First-principles data

Within DD-PBE0 on HSE06 geometries, Si on C's site next to vanadium (V, which isn't a vacancy) on Si's site in 4H-SiC in P63mc (4H polytype, charge -1, spin 1, on the quasi-cubic site of C and the quasi-cubic site of Si, about C3v symmetry, nucleus: C with 3 Si at 1.83 to 1.84 Å and 1 V at 2.00 Å, 2.0 Å from the atom with the most spin, mean of 3 alike) is found to have an isotropic ¹³C hyperfine coupling constant of -9.25 MHz, a ¹³C anisotropic hyperfine parameter b (A∥ = a + 2b) of 1.55 MHz and an atomic spin population (Voronoi partitioning) of 0.015 electrons.
An oxygen substitutional neighboring a tin substitutional in C in Fd-3m (charge -1, spin 1/2, about C1 symmetry, nucleus: C with 4 C at 1.52 to 1.55 Å, 2.28 Å from the atom with the most spin) was studied in r2SCAN on HSE06 geometries (remark: in a test radical the isotropic part was over 25% off the all-electron value), where its isotropic ¹³C hyperfine coupling constant equals 57.4 MHz and its ¹³C anisotropic hyperfine parameter b (A∥ = a + 2b) equals 5.12 MHz.